At the HSE level, an O vacancy in a sandwich of amorphous Al2O3 between TiN(001) electrodes (3.5 Å from the electrode's outer plane at interface 2, in the amorphous Al2O3, at a site bonded to 3 Al, 8.6×10¹³ per cm²) (remark: one site in one model; not checked against measurements) shows a ΔE_scav for this O taking an inner N site of the electrode, with the N displaced towards or into the interface, negative if favorable of 5.85 eV.